Computed values

Crystal  Space group  Theory  Result
CsFeBP3O11  Pnma  r2SCAN+U shifted to the HSE06 gap  n_a(589 nm) 1.64; refractive index n along [010] at λ = 589 nm 1.65; refractive index along the c axis at 589 nm 1.66
CuPb₂O₂Cl₂  No. 139  HSE06  size of the largest magnetic moment inside any copper atomic sphere 0.69 μB
InZn₈Au₆  No. 148  r2SCAN  shear modulus 22.6 GPa; Young's modulus 63.3 GPa; Poisson ratio 0.40; mass density 11.3 g/cc; incompressibility K 105 GPa; universal anisotropy 0.91
Zn₂Pt₂Hf  No. 70  r2SCAN  Re(ε) at 633 nm 6.3; imaginary part of the relative permittivity at 633 nm 24
Pd6In2P  P-62m  r2SCAN  shear modulus 42.8 GPa; Young's modulus 117 GPa; Poisson ratio 0.37; mass density 10.4 g/cc; incompressibility K 149 GPa; universal anisotropy 0.88
Ba3Sn2Ge2  Immm  r2SCAN  occupation n_4s per Ge atom 1.5; mean energy of the filled germanium 4s states measured from the Fermi level -8.58 eV; occupation n_4p per Ge atom 3.2; mean energy of the filled germanium 4p states measured from the Fermi level -2.77 eV
C12H16Br2CuN2O3  P-1  r2SCAN+rVV10  Bader volume averaged over N sites 12.8 Å3; Bader volume averaged over H sites 5.4 Å3; Bader volume averaged over Cu sites 10.5 Å3; Bader volume averaged over C sites 10.3 Å3; Bader volume averaged over O sites 16.1 Å3; Bader volume averaged over Br sites 39.0 Å3
PtY₂Se  No. 63  r2SCAN  PDOS(E_F) of yttrium 4d orbitals per eV per atom of Y 0.87; PDOS(E_F) of platinum 5d orbitals per eV per atom of Pt 0.15; PDOS(E_F) of selenium 4p orbitals per eV per atom of Se 0.077
LaIr2Ge2  I4/mmm  r2SCAN  imaginary part of the interband dielectric function at 3 eV 15; imaginary part of the interband dielectric function at 5 eV 9.6
IrPt4  R-3m  r2SCAN  N(E_F) including spin-orbit coupling 1.55 per eV per atom; E_coh (SOC) 5.36 eV atom⁻¹
In5Bi  C2/m  r2SCAN  occupation n_6p per Bi atom 3.0; mean energy of the filled bismuth 6p states measured from the Fermi level -2.77 eV
KRb₃Br₄  No. 221  r2SCAN+rVV10 shifted to the HSE06 gap  long-wavelength index of refraction 1.60; high-frequency dielectric constant 2.57; refractive index at a wavelength of 589 nm 1.62; Abbe number 38; threshold energy for direct absorption of 1 per micrometer 5.55 eV; calculated blueshift of the absorption onset from the bandgap 0.01 eV
Ni5Ga2Ge  I4/mmm  r2SCAN  product of resistivity and electron mean free path along the least favourable axis 13.9 ×10⁻¹⁶ Ω m²
Ga₂AgNaO₄  No. 82  r2SCAN  occupation n_4d per Ag atom 9.9; VBM-referenced center of mass of the occupied Ag 4d partial DOS -1.69 eV; occupation n_4s per Ga atom 0.5; VBM-referenced center of mass of the occupied Ga 4s partial DOS -6.20 eV; occupation n_4p per Ga atom 0.8; VBM-referenced center of mass of the occupied Ga 4p partial DOS -3.95 eV
TlPSeS2  Immm  r2SCAN+rVV10  cell volume per atom 25.2 A^3/atom
GaCsS₂-mC16  -  r2SCAN+rVV10  B_0 19 GPa